DFT results

GaSb, Ir replacing Ga, 1 in every 16 substituted / OFR2 / calculated energy gap between occupied and unoccupied states: 0.000 eV